Simulation summary

r²SCAN run on LaYCu2O4 in No. 164 finished: VRH shear modulus G = 28.67 GPa, aggregate Young's modulus Y (VRH) = 79.51 GPa, elastic stiffness constant C11 = 167.2 GPa, elastic stiffness constant C12 = 70.80 GPa, elastic stiffness constant C13 = 88.55 GPa
GFN1-xTB (tight binding) run on ordered W0.5Mo0.5S2 in No. 187 (remark: doubtful: it relaxed to a cell whose proportions differ from the given one's by over 8%) finished: VRH shear modulus G = 31.01 GPa, aggregate Young's modulus Y (VRH) = 79.25 GPa, elastic stiffness constant C11 = 177.5 GPa, elastic stiffness constant C12 = 40.66 GPa, elastic stiffness constant C13 = 13.66 GPa
MACE-MPA-0 (machine-learned potential) run on PbCu2O3 in Pmmn (remark: doubtful: it relaxed to a cell whose proportions differ from the given one's by over 8%) finished: VRH shear modulus G = 20.00 GPa, aggregate Young's modulus Y (VRH) = 51.68 GPa, maximum phonon frequency at Γ (simulation cell) = 547.7 cm^-1, ν_VRH = 0.292, isotropic aggregate V_P = 3.178 km s⁻¹, transverse acoustic velocity v_T in polycrystalline form = 1.723 km s⁻¹
SevenNet-0 (machine-learned potential) run on Nd2MnO4 in No. 139 finished: VRH shear modulus G = 47.84 GPa, aggregate Young's modulus Y (VRH) = 126.9 GPa, elastic stiffness constant C11 = 223.4 GPa, elastic stiffness constant C12 = 139.8 GPa, elastic stiffness constant C13 = 54.66 GPa, elastic stiffness constant C33 = 182.3 GPa
PET-OMat-S (machine-learned potential) run on Ba3PdO4 in No. 167 finished: VRH shear modulus G = 10.33 GPa, aggregate Young's modulus Y (VRH) = 29.46 GPa, elastic stiffness constant C11 = 93.29 GPa, elastic stiffness constant C12 = 87.07 GPa, elastic stiffness constant C13 = 38.71 GPa, elastic stiffness constant C33 = 95.09 GPa
MACE-MPA-0 (machine-learned potential) run on Ca7Bi3O2 in I4/mmm finished: VRH shear modulus G = 28.50 GPa, aggregate Young's modulus Y (VRH) = 68.94 GPa, elastic stiffness constant C11 = 79.29 GPa, elastic stiffness constant C12 = 25.14 GPa, elastic stiffness constant C13 = 22.45 GPa, elastic stiffness constant C33 = 60.70 GPa
GGA-PBEsol run on HgGeS in Pmn21 finished: VRH shear modulus G = 9.63 GPa, aggregate Young's modulus Y (VRH) = 25.21 GPa, ν_VRH = 0.309, isotropic aggregate V_P = 2.176 km s⁻¹, transverse acoustic velocity v_T in polycrystalline form = 1.145 km s⁻¹, Debye temperature Θ_D from the average sound velocity = 134.0 K
WC run on Rb2PdH6 in No. 225 finished: VRH shear modulus G = 7.35 GPa, aggregate Young's modulus Y (VRH) = 18.75 GPa, elastic stiffness constant C11 = 24.12 GPa, elastic stiffness constant C12 = 8.85 GPa, elastic stiffness constant C44 = 7.16 GPa
rVV10 run on C6H8Tl2O4 in P-1 finished: VRH shear modulus G = 7.22 GPa, aggregate Young's modulus Y (VRH) = 19.96 GPa, ν_VRH = 0.382
PET-OMat-S (machine-learned potential) run on HgMn2GeO6 in R3 finished: VRH shear modulus G = 44.66 GPa, aggregate Young's modulus Y (VRH) = 120.2 GPa, elastic stiffness constant C11 = 248.1 GPa, elastic stiffness constant C12 = 111.8 GPa, elastic stiffness constant C13 = 85.48 GPa, elastic stiffness constant C33 = 155.2 GPa
GGA-PBEsol run on YScCO in R-3m finished: VRH shear modulus G = 71.59 GPa, aggregate Young's modulus Y (VRH) = 183.8 GPa, elastic stiffness constant C11 = 243.9 GPa, elastic stiffness constant C12 = 77.14 GPa, elastic stiffness constant C13 = 96.50 GPa
PET-OMat-S (machine-learned potential) run on Ca2Rh3P in No. 166 finished: VRH shear modulus G = 43.82 GPa, aggregate Young's modulus Y (VRH) = 117.0 GPa, elastic stiffness constant C11 = 194.5 GPa, elastic stiffness constant C12 = 77.26 GPa, elastic stiffness constant C13 = 80.64 GPa, elastic stiffness constant C33 = 202.5 GPa